Simulation summary

| crystal | symmetry | case | theory | remark | result |
|---|---|---|---|---|---|
| InGaZnO4 (amorphous, bare surface) | - | Cl atom (bonded to Si, and to In of the surface) of intact adsorbed Si2Cl6, adsorbate coverage of 0.86 per nm² | r2SCAN on r2SCAN+rVV10 geometries | one small patch, and a learned potential made the glass; at best metastable, as a reacted form is lower | Bader charge on Cl in the ground state -0.71 e; Bader charge on core-ionised Cl, counting the hole's positive charge -0.02 e; adsorbate's uptake of Bader electrons in response to core ionisation (overstates the charge transfer) 0.15 |
| gas-phase dissociative electron attachment e⁻ + TiCp(OH) → Ti(OH) + Cp⁻ | - | - | CCSD(T)//ωB97X-D3(BJ) | not checked against measurements; a ground state's spin is unsure | reaction threshold energy from thermochemistry at 0 K 3.04 eV |
| one chromium atom on an unsupported 1H-NbS2 monolayer with a pair of sulfur vacancies stacked directly above one another in the two faces | - | at the top of the penetration barrier | rev-vdW-DF2 | - | atom-to-midplane distance of the sheet 0.22 Å; q_Bader(Cr) 0.40 e; Cr magnetic moment (Hirshfeld) 2.04 μ_B; total spin moment M_tot 2.72 μ_B; d_min(Cr–Nb) 2.35 Å; d_min(Cr–S) 2.43 Å |
| Si(100)-(2×1) slab with one NH2 at the same end of every dimer in a row and one H at the opposite end | - | Mo atom (in ClMoO2; bonded to 2 O and Cl, and to N of the surface) of the adsorbed product of the step N-H* + MoO2Cl2 → N-MoO2Cl* + HCl, adsorbate coverage of 0.85 per nm² | r2SCAN ΔSCF on r2SCAN+rVV10 geometries | its lab check passed, but had no case like this; its calibration, in a metal, may not carry over; the product may have lower forms; less sure, as electrons probably drifted into a level that the hole pulls down; functionals disagree widely; less sure for a transition metal in a compound | Mo 3d5/2 core-level binding energy (CLBE, from the surface's pre-adsorption vacuum level, aligned to one measured peak) 235.61 eV |
| monoclinic HfO2 | P21/c | selenium at the oxygen position (SeO), on O bonded to 3 Hf at 2.08 Å on average, magnetization 0 μB per cell at charge +4 and 1 μB per cell at charge +3, not the lowest-energy form at charge +4 | DD-r2SCAN + one-dimensional multiphonon theory with HSE06 coupling | it has rearranged away from the named sites; one charge is never the lowest (negative U); the host also self-traps holes; the repulsion is overstated; such values missed their lab check badly, and real capture can be far faster | direct multiphonon hole capture cross-section at 300 K, charge state +3 1.2e-21 cm² |
| the reaction WBr5(g) + 9/2 SiH3CH3(g) → WSi2(s) + 5/2 SiBr2(g) + 27/4 H2(g) + 9/2 CH3(g) | - | - | r2SCAN+rVV10//rev-vdW-DF2 | this method missed its lab check, putting depositions too far uphill | ΔE_elec of reaction 9.18 eV; free energy change of the reaction at 200 °C, 1 bar of each gas 3.27 eV; free energy change of the reaction at 300 °C, 1 bar of each gas 2.21 eV; free energy change of the reaction at 400 °C, 1 bar of each gas 1.14 eV |
| bcc Mo symmetric tilt Σ9 (221)/[1-10] GB with Al solute | - | solute on the Mo site 2.3 Å away from the interface plane, boundary area of 0.89 nm² per solute atom | r2SCAN | this method missed its lab check | solute segregation energy, referenced to a substitutional site in bulk Mo (negative values favour segregation) -0.29 eV |
| single Ru atom on unsupported 1H-phase MoSe2 monolayer with one substitutional O at an upper-face Se site | - | deposited from above, final relaxed position, 81 atoms in the periodic sheet | r2SCAN+rVV10 | - | highest occupied eigenvalue aligned to the electrostatic vacuum potential on the atom's side -4.86 eV; lowest unoccupied molecular orbital (LUMO) energy with respect to the vacuum on the atom's side of the sheet -4.07 eV |
| gas-phase reaction WCl5 + cyclo[CH2SiH2CH2SiH2] → W(CH2SiH2CH2SiH2Cl)Cl4 | - | second reactant: a molecular model of a carbosilane ring of two Si; surface modeled: a low-k organosilicate | transition-state theory with Eckart tunneling on ωB97M-V//ωB97X-D3(BJ) (ωB97X-V for some structures) | not checked against measurements; strong spin-orbit coupling is left out | log10 P_rxn (per collision, T = 100 °C, high-pressure limit) -15.4; log10 P_rxn (per collision, T = 200 °C, high-pressure limit) -13.3; log10 P_rxn (per collision, T = 300 °C, high-pressure limit) -11.9; log10 P_rxn (per collision, T = 400 °C, high-pressure limit) -10.9 |
| Al-doped rutile TiO2 with 1 Al replacing Ti and 1 interstitial H per 8 formula units | - | fully strained (110) epilayer on MoO2, lowest-energy configuration sampled, SG P1, axes as in ideal rutile, a ≤ b | r2SCAN+rVV10 | this method missed its lab check; r2SCAN+rVV10 missed a lab check of how strain shifts anatase's soft mode; undoped rutile TiO2 comes out much too soft | soft-mode wavenumber along a 173 1/cm; soft-mode wavenumber along b 102 1/cm; soft phonon frequency for polarization along c 133 1/cm; fraction of the a-axis ionic permittivity due to the soft mode 0.19; soft-mode share of the b-axis lattice permittivity 0.13; relative contribution of the soft mode to the lattice dielectric constant along c 0.14 |
| electron-impact fragmentation of InFCl2 gas into the cation InFCl⁺ and the atomic anion Cl⁻ | - | - | ωB97M-V//ωB97X-D3(BJ) | not checked against measurements | reaction threshold energy from thermochemistry at 0 K 8.56 eV |
| gas-phase EI fragmentation pathway SiH2(NiPr2) + e⁻ → SiH(NiPr2) + H⁺ + 2e⁻ | - | - | ωB97M-V//ωB97X-D3(BJ) | not checked against measurements | reaction threshold energy from thermochemistry at 0 K 15.48 eV |
| amorphous In-Zn oxide (In:Zn = 5:1) | - | O atom (bonded to 4 In; to 3 In and 1 Zn without the defect; 3.45 Å from the defect) at interstitial H (charge -1; as a hydroxyl; nearest metals Zn at 2.5 Å, In at 2.6 Å, In at 2.8 Å, In at 2.9 Å and In at 2.9 Å) | r2SCAN | not checked against measurements; a learned potential made the glass; it may ionize in a larger cell; metals trap two of the electrons, and in HSE06 such forms are almost never as stable as charge +1; includes a lasting rearrangement of the glass; without the cell's charged background, about 0.2 eV higher per unit of positive charge; with the core hole its sign may differ | initial-state chemical shift of the O 1s binding energy from its mean in the defect-free film -0.02 eV; initial-state contribution to the O 1s binding energy shift, referenced to the same atom with no defect present -0.57 eV |
| ZnS | F-43m | 3-layer microtwin on (111), both boundaries taken together, periodic images 56 Å apart | TASK on r2SCAN geometries | not checked against measurements; a shift away from the gap comes only from the repetition | theoretical band gap reduction -0.007 eV; VBM shift relative to the perfect crystal 0.004 eV; ΔE_c relative to the perfect crystal (positive = higher in energy) 0.011 eV |
| corundum (Al2O3) | - | carbon–hydrogen complex (C_O–H_i), global-minimum configuration found for each charge state | DD-r2SCAN | not checked against measurements | V_rel (q = 0) 6.4 Å3 |
| Co(0001) (clean surface) | - | reaction [C4H9S]* + HfCl4 → Cl* + [C4H9S]HfCl3 at a full inhibitor layer of butanethiol (bound by BuSH → C4H9S* + ½ H2; 6.1 per nm²), less one molecule per cell,, 1.47 nm² surface unit cell, gas-phase pressure of 10 Pa | transition-state theory on r2SCAN+rVV10 | not checked against measurements; from a constrained structure, not a true saddle; the products lie above the transition state; the separated products may be too high; the top may be a constrained point on the way into the layer; with estimated vibrations | lg(r_net / s⁻¹) per site, competing pathways excluded, T = 150 °C -7.6; lg(r_net / s⁻¹) per site, competing pathways excluded, T = 250 °C -5.0; lg(r_net / s⁻¹) per site, competing pathways excluded, T = 350 °C -3.1 |
| hydrogenated amorphous silicon carbonitride (SiCN:H) with 21% H (modelled as Si46N32C26H28) | - | one CH4 molecule | r2SCAN on r2SCAN+rVV10 geometries | not checked against measurements; the glass is a bond-switching model; for the intact gas, which may also react with the glass; in some cells counted from a lower form of the glass | ΔE_sol (free gas → lowest-energy site, negative if exothermic, median over 5 cells) -0.02 eV |
| the reaction HI* → H* + I* on Si-terminated tetragonal MoSi2(112) | - | - | RPBE//rev-vdW-DF2 | not checked against measurements | surface reaction energy ΔE, each adsorbate in its own cell -1.82 eV |
| hydrogenated amorphous silicon, with 10% H (modelled as H12Si108) | - | one CO2 molecule, at one cell's lowest site, centred 2.16 Å from the nearest atom of the undisturbed glass, closest contact C to H 2.29 Å, at rest | r2SCAN+rVV10 | a learned potential made the glass; for the intact gas, which may also react with the glass | 7th highest guest harmonic frequency in the frozen-host approximation 120 1/cm; 8th highest guest harmonic frequency in the frozen-host approximation 80 1/cm; 9th highest guest harmonic frequency in the frozen-host approximation 60 1/cm |
| gas-phase dissociative ionization e⁻ + TiCl3(SMe) → TiCl3⁺ + SMe + 2 e⁻ | - | - | CCSD(T)//ωB97X-D3(BJ) | not checked against measurements; some of this molecule's thresholds have a large triples correction | reaction threshold energy from thermochemistry at 0 K 11.73 eV |
| isolated neutral Cu–Ge atom pair | - | most stable electronic state found, E = 0 for the dissociated atoms | scalar-relativistic PBE0 | not checked against measurements | interaction potential at an internuclear distance of 0.25 Å 9539.2 eV; interaction potential at an internuclear distance of 0.3 Å 6254.4 eV; interaction potential at an internuclear distance of 0.35 Å 4193.0 eV; interaction potential at an internuclear distance of 0.4 Å 2832.1 eV; interaction potential at an internuclear distance of 0.45 Å 1983.4 eV; interaction potential at an internuclear distance of 0.5 Å 1439.1 eV |
| HfO2/SiO2/Si(001) | - | O atom (bonded to 2 Si at 1.65 to 1.66 Å with an angle of 139°; 2.6 Å from the defect's centre; 2.9 Å into the amorphous SiO2 from the Si/SiO2 interface at the channel's upper face) at an O vacancy (charge 0; 2.2 Å into the amorphous SiO2 from the Si/SiO2 interface at the channel's upper face) in a stack | HSE06 ΔSCF | atoms' shifts narrowly missed their lab check; one small model of the interface | O 1s BE shift vs. the mean BE inside defect-free a-SiO2 on the channel's top surface -0.36 eV |
| H-passivated In0.25Ga0.75N(0001) (2×2) surface with N adatoms | - | reaction Mg(C5H5)2(g) + H* → MgC5H5* + C5H6(g) (exchange with a surface group; the molecule's C atom bonds to the surface group's H atom, and the rest of the molecule stays on the surface) at a surface N adatom, 1.11 nm² surface cell | r2SCAN+rVV10 | not checked against measurements; one random arrangement of the alloy | E_a (relative to the adsorbed state) 1.91 eV; TS energy vs. separated reactants 0.33 eV; reverse barrier (from the adsorbed state) 1.12 eV; overall reaction barrier, maximum energy rise from any state to a subsequent state, including product desorption 2.32 eV |
| AlH(CH3)2 adsorbed on Al-terminated θ-CuAl2(001) precovered with 15.7 Al per nm² | - | surface cell area 1.46 nm² | r2SCAN+rVV10//rev-vdW-DF2 | the same calculation in rev-vdW-DF2 missed its lab check on clean surfaces | adsorption energy ΔE_ads (exothermic negative) -1.61 eV; change in adsorption energy relative to the clean surface (positive = weaker binding) 0.11 eV |
| Zn5Rh8B4 | Cmmm | at the r2SCAN equilibrium geometry, lattice constants ordered c < a < b | PBEsol | - | Sharvin conductance per unit area through the (001) plane 0.532 ×10¹⁵ S/m²; Sharvin conductance per unit area through the (100) plane 0.371 ×10¹⁵ S/m²; Sharvin conductance per unit area through the (010) plane 0.268 ×10¹⁵ S/m²; Sharvin conductance per unit area through the (110) plane 0.353 ×10¹⁵ S/m²; Sharvin conductance per unit area through the (101) plane 0.513 ×10¹⁵ S/m²; Sharvin conductance per unit area through the (011) plane 0.526 ×10¹⁵ S/m² |
| NH3 adsorbed on bare rutile SnO2(110) | - | coverage 0.78 per nm², intact | RPA@PBEsol//r2SCAN+rVV10 | depends on the slab's thickness | adsorbate binding energy E_b (more negative = stronger binding) -1.83 eV |
| LaAlO3 (perovskite) | - | (001) film at +3% biaxial strain, space group Imma, pseudocubic axes a ≤ b, single domain at 0 K and fixed strain | r2SCAN+rVV10 with PBEsol's Born charges and ε∞ | not checked against measurements | smallest eigenvalue of the static dielectric tensor 23.6; second-largest principal static dielectric constant 31.4; largest eigenvalue of the static dielectric tensor 41.1 |
| GaAs | F-43m | in tension along [110], other stresses relaxed | r2SCAN | this method missed its lab check | theoretical tensile strength, taken at the first true-stress peak 13.6 GPa; ideal strength to Young's modulus ratio 0.113 |
| gaseous PH2Me | - | - | PBE0-D3(BJ) | - | permanent dipole moment 1.22 D; energy of the highest-lying occupied molecular orbital -7.18 eV; theoretical energy difference between the LUMO and the HOMO 6.88 eV; E_ZPE 142.9 kJ/mol; standard molar entropy S°_m(298 K) 258 J/(mol K); harmonic frequency of the strongest IR band 2396 1/cm |
| hexagonal GaN | - | antimony at the gallium position (SbGa), charge +2, atom: Ga with 4 N at 1.92 to 2.01 Å, 3.3 Å from the defect | r2SCAN | - | ground-state Bader charge of Ga 1.62 e; defect-induced change in the Bader charge on gallium 0.01 e |
| gas-phase reaction Zr(N(CH3)2)4 + cyclo[OSiH2OSiH2] → Zr(OSiH2OSiH2N(CH3)2)(N(CH3)2)3 | - | second reactant: a molecular model of a siloxane ring of two Si; surface modeled: silica | ωB97M-V//ωB97X-D3(BJ) | not checked against measurements; the new group bends back onto the metal, which a surface may not allow | enthalpy of reaction at 298 K -203.7 kJ/mol; Gibbs free energy of the products relative to the reactants at 100 °C and 1 bar -133.2 kJ/mol; Gibbs free energy of the products relative to the reactants at 200 °C and 1 bar -114.7 kJ/mol; Gibbs free energy of the products relative to the reactants at 300 °C and 1 bar -96.5 kJ/mol; Gibbs free energy of the products relative to the reactants at 400 °C and 1 bar -78.6 kJ/mol |
| the gas-phase dissociative ionization e⁻ + SiMe2(OEt)2 → SiMe2(OEt) + OEt⁺ (rearranged) + 2 e⁻ | - | - | PBE0-D3(BJ)//ωB97X-D3(BJ) | not checked against measurements | reaction threshold energy from thermochemistry at 0 K 11.26 eV |